Computed values

With HSE12s, we obtain for MoPd2Au2(10-10) (P-3m1) (slab thickness = 9.7 Å) a density of states within about 0.2 eV of the Fermi energy of 0.439 states/eV per atom. Calculations on LaTiAlGe2(100) (I-4m2) (slab thickness = 8.1 Å) with r2SCAN+SOC yield a density of states within about 0.2 eV of the Fermi energy of 0.732 states/eV per atom. With HSE06, we obtain for LaNiCuAl2(100) (P4/nmm) (slab thickness = 10.6 Å) a density of states within about 0.2 eV of the Fermi energy of 0.597 states/eV per atom. Calculations on Ca5Pb3(10-11) (P6_3/mcm) (slab thickness = 10.4 Å) with PBEsol yield a density of states within about 0.2 eV of the Fermi energy of 0.438 states/eV per atom. Calculations on a (100) film of BaAg2Ge2 (about 9 Å thick) with r2SCAN (remark: doubtful) yield a density of states within about 0.2 eV of the Fermi energy of 0.409 states/eV per atom. Calculations on Mn2Fe3Ni2(100) (C2/m) (slab thickness = 4.9 Å) with SCAN+rVV10 (remark: not the ground state) yield a density of states within about 0.2 eV of the Fermi energy of 1.148 states/eV per atom, a spin polarization around the Fermi energy of -43.12 % and a largest atomic spin magnetic moment of 3.052 Bohr magnetons. With LDA, we obtain for a (001) slab of HfTaSi (~7 Å thick, indexed on the ordered crystal's axes) a density of states within about 0.2 eV of the Fermi energy of 0.564 states/eV per atom. With LDA, we obtain for V2Ru2Ga(001) (Cmcm) (slab thickness = 8.3 Å) a density of states within about 0.2 eV of the Fermi energy of 0.919 states/eV per atom. Calculations on U2Pt2In (P4/mbm) with OFR2 (remark: not the ground state) yield a density of states within about 0.2 eV of the Fermi energy of 1.766 states/eV per atom, a spin polarization around the Fermi energy of 51.94 % and a largest atomic spin magnetic moment of 1.819 Bohr magnetons. With HISS, we obtain for Cs2RbNbOF5(100) (I4mm) (slab thickness = 13.3 Å) (remark: doubtful: the average over energy may be far from the value at the Fermi level itself, and can even change the other way) a density of states within about 0.2 eV of the Fermi energy of 0.572 states/eV per atom. Calculations on Ti3Ru(010) (Immm) (slab thickness = 13.3 Å) with HSEsol yield a density of states within about 0.2 eV of the Fermi energy of 0.709 states/eV per atom. With r2SCAN+rVV10, we obtain for the (11-20) surface of ScCu4P2 (R-3m) (3.9 Å film) a density of states within about 0.2 eV of the Fermi energy of 0.475 states/eV per atom.